Compound, Space group, Case, Theory, Remark, Result
trigonal Ba2H3Br, "P-3m1, no. 164", "substitutional O impurity at the H site (12-fold site), 8.33% O", r²SCAN, -, lattice constant a 4.427 Å; lattice constant c 7.677 Å; mean distance from the doped site to its 12 nearest neighbours 2.865 Å; change in volume per atom -0.634 %
hexagonal HfPdGe, "P63mc, no. 186", "neutral Pd antisite on the Ge site, 36-atom cell, from the pure elements", HSE, doubtful: it includes the strain energy of another functional's geometry, defect formation energy 1.36 eV
monoclinic Ca2O2Cl3, "C2/m, no. 12", -, HSE, doubtful: it includes the strain energy of another functional's geometry, energy of formation -1.88 eV/atom
C15 TaV2, -, "substitutional Nb impurity at the vanadium site, 1 in 16", r²SCAN, -, density of states within about 0.4 eV of the Fermi level 1.220 states/eV per atom
Na3Ba3AsSb2, -, "(10-10)-oriented slab, about 7 Å thick (on the ordered crystal's own axes), with Ca for the outermost Ba", HSE12, -, electron affinity 3.17 eV
monoclinic ScGaO3, "C2/c, no. 15", -, GGA-PBEsol, -, bulk modulus 161 GPa
cubic YCu6O8Cl, "Fm-3m, no. 225", "substitutional Ni impurity at the Cu site, 1 in 12", r2SCAN+rVV10, -, substitution energy -0.57 eV
orthorhombic Zn3SSeTe, "Imm2, no. 44", -, Stillinger-Weber (force field), -, volume 23.8 Å³/atom
rhombohedral BaMg2Ag4Zn, "R-3m, no. 166", "substitutional Li impurity at the Ag site (13-fold site), 1 in 16", GGA-PBEsol, -, density of states within about 0.4 eV of the Fermi level 0.440 states/eV per atom
orthorhombic ordered PtGe0.5Si0.5, "Pmc21, no. 26", "neutral Pt vacancy (site 3 of 4), 32-atom cell", DFT-LDA, -, density of states within about 0.4 eV of the Fermi level 0.278 states/eV per atom
trigonal Ni6Cu3Sn2Sb, "P-3m1, no. 164", -, r2SCAN+rVV10, -, computed band gap 0.00 eV
PtPd2Te6, R-3, "(10-10) surface, 8.1 Å film", r²SCAN, -, density of states within about 0.2 eV of the Fermi level 0.502 states/eV per atom